DFT results

NiSi2 (No. 225), uniaxial strain ∥ [001]: -1.5% / vdW-DF / density of states within about 0.2 eV of the Fermi level: 0.312 states/eV per atom / mean Fermi velocity: 7.166 10⁵ m/s / energy relative to the unstrained cell: 0.586 meV/atom / uniaxial stress, positive in tension: -0.881 GPa
CdAg2Au (No. 164) / PBEsol+SOC / density of states within about 0.2 eV of the Fermi level: 0.286 states/eV per atom / mean Fermi velocity: 11.21 10⁵ m/s
AlAgNi (No. 107) / BLYP / density of states within about 0.2 eV of the Fermi level: 0.402 states/eV per atom / mean Fermi velocity: 7.233 10⁵ m/s
B2 ScRu (Pm-3m), -1% biaxial strain in the (001) plane / PBEsol+SOC / density of states within about 0.2 eV of the Fermi level: 0.893 states/eV per atom / mean Fermi velocity: 5.245 10⁵ m/s